- tungsten(IV) selenide (WSe2), two-dimensional structure: DFT (PBE) electron affinity 3.55 eV
- ScYAlN3 in P3m1: PET-MAD-S 1.6 (machine-learned potential) (remark: without LO-TO splitting) highest zone-center phonon frequency 705 cm-1
- Bi2CoAlO6 in R3: MACE-MPA-0 (machine-learned potential) volume 12.2 Å³/atom
- InGa3Al2N6 in Cm: PET-MAD-S 1.6 (machine-learned potential) volume 11.7 Å³/atom